DFT results

1. wet-etch step in which HF in water breaks the Sn-O bond of the SnO2 cluster model Sn(OH)3-OSn(OH)3, 6 further explicit waters, etchant at 1 mol/L, a path on which the metal first binds the new group: LC-ωPBE-D3(BJ)/SMD//B3LYP-D4 (remark: this method missed its lab check; the vibrations don't confirm a saddle; includes the metal's uptake of water; the metal may hold too few waters; forms with a further bridge, which can be much lower, were left out) Gibbs energy of the third transition state relative to the separated reactants (Sn-O breaks, 25 °C) -83.6 kJ/mol
2. the aqueous cleavage of the Sn-O bond of Sn(CH3)(OH)2-OSn(OH)2CH3 (a cluster model of a tin-oxo resist) by H2PO4⁻, 3 further explicit waters, etchant at 1 mol/L, a path on which the metal first binds the new group: LC-ωPBE-D3(BJ)/SMD//B3LYP-D4 (remark: this method missed its lab check; no saddle was found, so a constrained structure stands in for it; includes the metal's uptake of water; the metal may hold too few waters; forms with a further bridge, which can be much lower, were left out) Gibbs energy of the third transition state relative to the separated reactants (Sn-O forms and Sn-O breaks, 25 °C) -22.5 kJ/mol
3. neutral Si–N hydrolysis of SiF3-NHSiH3 (Si3N4 cluster model) in water, 1 further explicit water, in pure water, associative path: r2SCAN-D4/SMD//B3LYP-D4 (remark: this method missed its lab check; no saddle was found, so a constrained structure stands in for it) Gibbs energy of the third transition state relative to the separated reactants (Si-N breaks, 25 °C) -13.3 kJ/mol
4. cleavage of the Si–N bond of the silicon nitride cluster model Si(NHSiH3)F2-NHSiH3 by HF in aqueous solution, 3 further explicit waters, etchant at 1 mol/L, associative path: r2SCAN-D4/SMD//B3LYP-D4 (remark: this method missed its lab check) Gibbs energy of the third transition state relative to the separated reactants (Si-O forms, 25 °C) 9.9 kJ/mol, Gibbs energy of the third intermediate relative to the separated reactants (adduct, 25 °C) -7.2 kJ/mol
5. the aqueous cleavage of the Zr-O bond of Zr(OH)3-OZr(OH)3 (a cluster model of ZrO2) by HF, 1 further explicit water, etchant at 1 mol/L, a path on which the metal first binds the new group: PBE0-D3(BJ)/SMD//B3LYP-D4 (remark: this method missed its lab check; no saddle was found, so a constrained structure stands in for it; includes the metal's uptake of water; the metal may hold too few waters; forms with a further bridge, which can be much lower, were left out) Gibbs energy of the third transition state relative to the separated reactants (Zr-O breaks, 25 °C) -13.9 kJ/mol
6. aqueous Si–N cleavage of the Si(NHSiH3)(NH2)2-NH2 cluster model of SiN_x with water as the reactant and NH3 as the promoter, 3 further explicit waters, etchant at 1 mol/L, associative path: LC-ωPBE-D3(BJ)/SMD//B3LYP-D4 (remark: this method missed its lab check) Gibbs energy of the third transition state relative to the separated reactants (Si-N breaks, 25 °C) 4.7 kJ/mol, Gibbs energy of the product complex relative to the separated reactants (25 °C) -43.5 kJ/mol